r²SCAN gives the (11-23) surface of VSeS (R3m, #160) a surface energy per unit area of 0.27 J m⁻². r²SCAN predicts that Nb6RhGa (Pm-3) has a shear elastic modulus of 83 GPa and a Young's modulus (Y) of 219 GPa.